DFT results

[DFT-r2SCAN] ordered CsRbK0.5Na0.5As [#156]: volume = 40.5 Å3/atom
[DFT-PBEsol] ordered Hf0.25Zr0.5Ti0.25N [#156]: density of states N(E) averaged over approximately EF ± 0.4 eV = 0.285 states/eV per atom
[DFT-PBEsol] FeCoNiAl [#216], manganese-on-cobalt substitution, 1 in 8: density of states N(E) averaged over approximately EF ± 0.4 eV = 0.946 states/eV per atom, degree of spin polarisation around EF = -51.30 %, highest spin magnetic moment among all atomic sites = 2.749 Bohr magnetons
[DFT (LDA)] ordered K2CuAs0.5Sb0.5 [#38]: computed largest spacing between adjacent energy levels near the Fermi level = 0.935 eV, computed gap between the highest occupied and lowest unoccupied levels = 0.935 eV
[DFT-HSE06] (010) La2Mn2CGe2 surface [#12], 8.2 Å film (remark: doubtful): work function = 3.58 eV
[DD-PBE0] α-V2O5 [#59], phosphorus-on-oxygen substitution (2-fold site), 1 in 20: computed largest spacing between adjacent energy levels near the Fermi level = 0.866 eV, computed gap between the highest occupied and lowest unoccupied levels = 0.000 eV, net μ_spin per cell = 3 Bohr magnetons, highest spin magnetic moment among all atomic sites = 0.714 Bohr magnetons [measured: undoped V2O5 (Pmmn): band gap = 2.35 eV]
[DFT-PBEsol] Ti2Fe3Sb2 [R3m], neutral H interstitial, 28-atom cell: net μ_spin per cell = 1 Bohr magnetons, highest spin magnetic moment among all atomic sites = 0.822 Bohr magnetons
[DFT-r2SCAN] Ti3Ni2Si3 [#63]: a = 3.695 Å, b = 9.551 Å, c-axis lattice parameter = 12.27 Å
[r2SCANh] Sc2Bi3SbTe9 [P1]: computed largest spacing between adjacent energy levels near the Fermi level = 1.412 eV, computed gap between the highest occupied and lowest unoccupied levels = 1.412 eV
[DFT-r2SCAN] purple plague (AuAl2) [Fm-3m], (311) surface, 16.3 Å film: density of states N(E) averaged over approximately EF ± 0.2 eV = 0.387 states/eV per atom
[WC] (111) Mg2C surface [#225], 9.4 Å film: electron affinity = 2.35 eV
[DFT-HSE06] (010) Sr2ScSbO6 surface [#14], 8.5 Å film: surface energy = 1.37 J/m2
[r2SCAN+D3(BJ)-ATM+SOC] CaLa3Se4 [#65], neutral lanthanum vacancy (site 2 of 2), 32-atom cell, from the pure elements (remark: doubtful: it includes the strain energy of another functional's geometry): defect formation enthalpy ΔHf = 2.21 eV
[DFT-HSE06] Li4NbFe3O12 [#3] (remark: not the ground state): computed largest spacing between adjacent energy levels near the Fermi level = 0.999 eV, computed gap between the highest occupied and lowest unoccupied levels = 0.999 eV, highest spin magnetic moment among all atomic sites = 2.780 Bohr magnetons
[HISS] SiBiTe3, neutral Te vacancy in a sheet, 30-atom cell: ionization energy = 5.73 eV
[DFT-r2SCAN] CaCuW2O8 [#2], phosphorus-on-oxygen substitution (site 4 of 4), 1 in 32: ΔE_sub = 5.28 eV
[DFT-PBEsol] (100) Sr2Au2Al surface [#43], 10.8 Å film: density of states N(E) averaged over approximately EF ± 0.2 eV = 0.507 states/eV per atom
[DFT-HSE06] (010) TiTaO4 surface [#13], 11.3 Å film: electron affinity = 3.56 eV
[r2SCAN+rVV10] RhNiP [P4/nmm], (100) surface, 8.7 Å film: surface energy = 2.22 J/m2
[DFT-r2SCAN] MgY2Sc, (110)-oriented film, about 7 Å thick, with Ag for the outermost Mg: density of states N(E) averaged over approximately EF ± 0.2 eV = 1.528 states/eV per atom
[DFT-HSE06] CdGa5Al5O16 [#8] (remark: doubtful: it includes the strain energy of another functional's geometry): formation energy = -2.41 eV/atom
[DFT-PBEsol] (010) BaCuSn surface [#12], 8.7 Å film: computed bandgap = 0.00 eV
[DFT-PBEsol] La2PtAs2 [#194], tin-on-arsenic substitution (6-fold site), 1 in 12: ΔE_sub = 2.03 eV
[DFT-HSE06] Sr3Cu2In4 [C2/m], (110) surface, 17.2 Å film (remark: doubtful: the cells may differ in a second way, such as a distortion that only some of them made, so their differences needn't come from the stated change): density of states N(E) averaged over approximately EF ± 0.2 eV = 0.521 states/eV per atom